DFT results

With r2SCAN+rVV10, we obtain for the (100) surface of CdBeTe2 (space group Pna21) a surface energy of 0.4 J/m2.